At the ωB97M-V//ωB97X-D3(BJ) level, the electron-induced heterolytic cleavage RuCl₃(NH₂) → RuCl₂(NH₂)⁺ + Cl⁻ in the gas phase (remark: not checked against measurements) shows a thermochemical threshold energy at 0 K of 7.75 eV.

At the HSE06 ΔSCF on r2SCAN+rVV10 geometries level, a C atom (in C3H10NOSi; bonded to 3 H and Si) of the adsorbed product of the step O-SiMe2(NMe2)* + H2O → O-SiMe(NMe2)(OH)* + CH4 (earlier: SiMe2(NMe2)2 binds at O-H and loses NMe2 as HNMe2) on (101) surface of α-cristobalite SiO₂ with a single-silanol density of 4.9 nm⁻² (coverage 0.61 per nm²) (remark: not checked against measurements; the product may have lower forms) shows a core-level C 1s binding-energy shift (relative to C bonded to 3 H and Si in gaseous SiMe2(NMe2)2) of 0.57 eV.